Crystal  Symmetry  Case  Functional  Remark  Result
trigonal Zn3HgS4 (11-20)  P3m1, No. 156  d_slab = 5.8 Å  HSE06  -  mean distance to the nearest neighbour 2.312 Å; distance between the film's outermost nuclei 4.553 Å; shortest distance between two atoms 2.256 Å
tetragonal IrBa2O4 (100)  I4/mmm, No. 139  d_slab = 8.0 Å  r2SCAN  -  mean distance to the nearest neighbour 2.176 Å; distance between the film's outermost nuclei 6.913 Å; shortest distance between two atoms 1.848 Å
cubic uranium trialuminide (111)  Pm-3m, No. 221  d_slab = 12.2 Å  PBEsol  not the ground state; doubtful  mean distance to the nearest neighbour 2.908 Å; distance between the film's outermost nuclei 9.659 Å; shortest distance between two atoms 2.815 Å
orthorhombic CoRb2O3 (001)  Cmce, No. 64  d_slab = 13.0 Å  PBEsol  not the ground state  mean distance to the nearest neighbour 2.092 Å; distance between the film's outermost nuclei 10.43 Å; shortest distance between two atoms 1.705 Å
orthorhombic gallium tantalate (110)  Pnc2, No. 30  d_slab = 8.5 Å  HSE06  -  mean distance to the nearest neighbour 1.854 Å; distance between the film's outermost nuclei 9.305 Å; shortest distance between two atoms 1.710 Å
monoclinic Rb4CsF5 (010)  C2/m, No. 12  d_slab = 4.0 Å  HSE06  -  mean distance to the nearest neighbour 2.620 Å; distance between the film's outermost nuclei 2.547 Å; shortest distance between two atoms 2.606 Å
monoclinic Mo6W3Nb2 (100)  C2/m, No. 12  d_slab = 14.2 Å  r2SCAN  -  mean distance to the nearest neighbour 2.642 Å; distance between the film's outermost nuclei 12.66 Å; shortest distance between two atoms 2.495 Å
Pt3Au2  -  (0001) film, about 12 Å thick ({111} on the underlying cubic axes), with Pd for the outermost Pt  PBEsol  -  mean distance to the nearest neighbour 2.796 Å; distance from a replaced site to the nearest atom of the rest of the film 2.804 Å
ScZrGa4  Imm2  (010) surface, 13.1 Å film  r2SCAN  -  mean distance to the nearest neighbour 2.615 Å; distance between the film's outermost nuclei 12.58 Å; shortest distance between two atoms 2.469 Å
orthorhombic GaInZn2Sr (010)  Imm2, No. 44  d_slab = 8.7 Å  r2SCAN  -  mean distance to the nearest neighbour 2.725 Å; distance between the film's outermost nuclei 6.865 Å; shortest distance between two atoms 2.501 Å
orthorhombic AuKSe (100)  Cmcm, No. 63  d_slab = 9.7 Å  HSE06  -  mean distance to the nearest neighbour 2.720 Å; distance between the film's outermost nuclei 6.687 Å; shortest distance between two atoms 2.432 Å
cubic Cu2Co (111)  Fm-3m, No. 225  d_slab = 12.5 Å  PBEsol  -  mean distance to the nearest neighbour 2.324 Å; distance between the film's outermost nuclei 10.46 Å; shortest distance between two atoms 2.269 Å
monoclinic VLaOSe2 (010)  C2/m, No. 12  d_slab = 7.8 Å  r2SCAN  -  mean distance to the nearest neighbour 2.261 Å; distance between the film's outermost nuclei 6.110 Å; shortest distance between two atoms 1.752 Å
tetragonal VAuAg2S4 (100)  I-42m, No. 121  d_slab = 5.5 Å  PBEsol  -  mean distance to the nearest neighbour 2.232 Å; distance between the film's outermost nuclei 6.144 Å; shortest distance between two atoms 2.113 Å
tetragonal MgCaGe (100)  P4/nmm, No. 129  d_slab = 13.1 Å  HSE06  -  mean distance to the nearest neighbour 2.819 Å; distance between the film's outermost nuclei 11.18 Å; shortest distance between two atoms 2.607 Å
tetragonal Zr3Hf2N5 (001)  I4/mmm, No. 139  d_slab = 11.3 Å  r2SCAN  -  mean distance to the nearest neighbour 2.222 Å; distance between the film's outermost nuclei 9.285 Å; shortest distance between two atoms 2.132 Å